1. 4H-SiC(000-1) with a full H monolayer on the surface C atoms, after 9.2 nm⁻² of the H have been replaced by I, reaction H(surface) + HI(g) → I(surface) + H2(g), 0.98 nm² cell: RPBE//r²SCAN+rVV10 (remark: r2SCAN+rVV10 missed its lab check on metals; on the hexagonally stacked one of this polytype's two terraces; this coverage is unstable against its neighbours, or a lower structure was missed) mean reaction energy (from zero up to this coverage) 2.21 eV, mean reaction energy (from 6.1 per nm² up to this coverage) 4.10 eV
2. Fe in the symmetric tilt Σ3(112)/[1-10] GB of fcc Cu, one solute atom per 0.63 nm²: r²SCAN (remark: this method missed its lab check) segregation energy from a substitutional site in bulk Cu (negative if bound) (most stable site) -0.06 eV
3. amorphous oxide with a metal composition of In:Ga:Zn = 1:2:1, Ga atom (bonded to 4 O at 1.81 to 1.90 Å), defect-free, quenched sample 8: LAK on r²SCAN geometries (remark: such values missed their lab check; a learned potential made the glass) quadrupole coupling C_Q of ⁷¹Ga -20.6 MHz
4. alpha-Al2O3 (space group R-3c, rhombohedral), zinc-on-aluminum substitution next to an oxygen vacancy defect (Zn_{Al}–Vac_{O}), in its lowest form at each charge: HSE (remark: not checked against measurements) transition level above valence band (0/-1) 3.97 eV, pressure coefficient of the transition level's height above the valence band (0/-1) -3 meV/GPa, pressure coefficient of the transition level's depth below the conduction band (0/-1) 54 meV/GPa